Simulation summary

| Formula | Symmetry | System | Method | Remark | Result |
|---|---|---|---|---|---|
| monoclinic Y4Zn2Ge2AsN7 | Cm | close dopant pair | r2SCAN-L | - | calculated widest DOS gap near the Fermi level EF 0.633 eV; calculated ε(lowest unoccupied) − ε(highest occupied) 0.633 eV |
| rhombohedral Ta3Ti2V2C7 | R-3m | - | PBEsol+DMFT | - | largest long-lived d-shell local moment in the paramagnetic state 0.149 μ_B; highest instantaneous on-site magnetic moment of the d electrons 1.754 μ_B |
| monoclinic Ba4GeTeI2 | P2/m | neutral Ge antisite on the Te site, supercell of 32 atoms | TM | - | calculated ε(lowest unoccupied) − ε(highest occupied) 0.000 eV |
| monoclinic AcLaTl2Te2Se2 | P2/m | - | rSCAN | doubtful: it includes the strain energy of another functional's geometry | enthalpy of mixing ΔH_mix from the P2/m end members AcLaTl2Se4 and AcLaTl2Te4 31.94 meV per atom |